Simulation summary

RPBE on r2SCAN geometries run on Ru2Al3 [I4/mmm], dissolved Ge, rich limits set by the pure elements or spontaneous vacancies, ignoring other compounds (remark: the same calculation in r2SCAN missed its lab check; this route is in doubt) finished: activation energy for Ru-vacancy-mediated diffusion at equilibrium under Ru-rich conditions, referenced to the most stable site = 7.66 eV, Ru-rich equilibrium activation enthalpy of diffusion via V_Al, with its most stable site as the zero of energy = 2.50 eV, Al-rich equilibrium activation enthalpy of diffusion via V_Ru, with its most stable site as the zero of energy = 3.17 eV, activation energy for Al-vacancy-mediated diffusion at equilibrium under Al-rich conditions, referenced to the most stable site = 3.62 eV
optB86b-vdW on r2SCAN geometries run on ruthenium monosilicide [Pm-3m, no. 221], Nb solute, chemical-potential range limited by precipitation of the pure elements or by vacancies forming spontaneously, without other compounds as competing phases (remark: the same calculation in r2SCAN missed its lab check; may not be converged with the cell's size; this route is in doubt) finished: activation energy for Ru-vacancy-mediated diffusion at equilibrium under Ru-rich conditions, referenced to the most stable site = 4.81 eV, Ru-rich equilibrium activation enthalpy of diffusion via V_Si, with its most stable site as the zero of energy = 3.50 eV, Si-rich equilibrium activation enthalpy of diffusion via V_Ru, with its most stable site as the zero of energy = 3.94 eV, activation energy for Si-vacancy-mediated diffusion at equilibrium under Si-rich conditions, referenced to the most stable site = 5.04 eV
PBEsol on r2SCAN geometries run on RuTi [Pm-3m, no. 221], Si solute, chemical-potential range limited by precipitation of the pure elements or by vacancies forming spontaneously, without other compounds as competing phases (remark: the same calculation in r2SCAN missed its lab check; this route is in doubt) finished: activation energy for Ru-vacancy-mediated diffusion at equilibrium under Ru-rich conditions, referenced to the most stable site = 9.10 eV, Ru-rich equilibrium activation enthalpy of diffusion via V_Ti, with its most stable site as the zero of energy = 4.92 eV, Ti-rich equilibrium activation enthalpy of diffusion via V_Ru, with its most stable site as the zero of energy = 5.02 eV, activation energy for Ti-vacancy-mediated diffusion at equilibrium under Ti-rich conditions, referenced to the most stable site = 6.88 eV